Calculated properties

We ran r2SCAN meta-GGA on CrZnN2 (No. 122) and found that its real part of the dielectric function at 633 nm is 3.9 and its imaginary part of the dielectric function at 633 nm is 9.6.

We ran r2SCAN+rVV10 on HgLiNaBr4 (No. 74) and found that its ΔHf is -1.21 eV/atom.

We ran r2SCAN+U on ReCr2O6 (No. 136) and found that its shear modulus μ is 121 GPa, its Young's modulus is 310 GPa, its Poisson ratio (ν) is 0.28, its crystallographic density Dx is 6.94 g/cm^3, its inverse volume compressibility is 235 GPa and its elastic anisotropy index Aᵁ is 1.4.

We ran r2SCAN+rVV10 on C7H7N2NdO8 (P-1) and found that its in-plane electron effective mass is 8.8 m_e, its electron DOS effective mass is 7.4 m_e, its conduction band effective density of states Nc at 300 K is 5e+20 cm^-3, its energy separation to the next conduction band is 0.12 eV, its mh is 48 m_e and its hole DOS effective mass is 16 m_e.